Computed values

[MS0] CuYMg₄ (Cmmm, No. 65), lead incorporated on the magnesium sublattice (site 2 of 6), substituted fraction x = 1/32 (remark: doubtful: it includes the strain energy of another functional's geometry): substitution energy E_sub = -0.74 eV